Simulation summary

GW (G₀W₀@HSE06) predicts that Y$_{2}$AgAuS$_{4}$ (space group No. 6) has a computed bandgap of 2.64 eV.
GGA-PBEsol gives Ca3Hg2Ga (space group P4/mmm) (on the lattice of Ca3Ag2Ga) a computed bandgap of 0.00 eV.
HSE06 hybrid DFT predicts that zinc-blende SnC (space group F-43m) has a computed bandgap of 1.56 eV.
GGA-PBEsol gives BaSnHgO$_{2}$Cl$_{2}$ (space group No. 8) (on the lattice of SnPbHgO2Cl2) a computed bandgap of 2.20 eV.
DD-r2SCANH+SOC gives CaY2O4 (space group Fd-3m) a computed bandgap of 7.16 eV.
MS-PBEl gives ZrMoSi2 (space group P21/m) (on the lattice of ZrTiSi2) a computed bandgap of 0.00 eV.
HSE06 hybrid DFT predicts that YbHgSn (space group No. 186) (+1% biaxial strain in the (0001) plane) has a computed bandgap of 0.00 eV.
HSE06 hybrid DFT gives MgCdZn$_{2}$Te$_{2}$Se$_{2}$ (space group No. 5) a computed bandgap of 2.19 eV.
DFT-LDA predicts that W$_{3}$VC$_{2}$N$_{2}$ (space group No. 166) has a computed bandgap of 0.00 eV.
r2SCAN meta-GGA predicts that Hf2MoPt (space group P4/mmm) has a computed bandgap of 0.00 eV.
LC-ωPBE predicts that Ge$_{4}$S$_{2}$SeTe (space group No. 12) (remark: doubtful) has a computed bandgap of 3.93 eV.
HSE06 hybrid DFT predicts that Ti$_{3}$V$_{3}$C$_{4}$Si$_{2}$ (space group No. 156) has a computed bandgap of 0.00 eV.
HSE06 hybrid DFT predicts that La$_{5}$Te (space group No. 123) has a computed bandgap of 0.00 eV.
Experiment gives LiF (Fm-3m) a band gap of 13.6 eV (direct). HSEsol gives LiF a computed bandgap of 11.44 eV.
mBEEF predicts that Ga$_{5}$Al$_{3}$N$_{8}$ (space group No. 156) has a computed bandgap of 2.92 eV.
BEEF-vdW gives BaMn$_{2}$Bi$_{2}$ (space group No. 139) (at 0.5 GPa) a computed bandgap of 0.27 eV.